Crystal & Symmetry & Case & Theory & Remark & Step-edge binding energy E$_b$ (most favourable terrace site to most favourable step site, positive for attraction to the step) [eV] & ΔE$_{step}$ per unit step length (Sn, terrace → step) [meV/Å] & log10 enrichment factor of the preferred step site over the preferred terrace site from dilute-limit Boltzmann statistics at 25 °C & log10 enrichment factor of the preferred step site over the preferred terrace site from dilute-limit Boltzmann statistics at 200 °C & log10 enrichment factor of the preferred step site over the preferred terrace site from dilute-limit Boltzmann statistics at 400 °C \\
\hline
Cu & Fm-3m, cubic & foreign Sn atom on the (100) crystal face, unreconstructed, with the step along [011], on the vicinal (9 -1 1) surface with terraces 11.4 Å wide, one Sn per 7.6 Å of step & r2SCAN+rVV10 on rescaled PBEsol geometries & not checked against measurements & 0.11 & -15 & 1.9 & 1.2 & 0.9 \\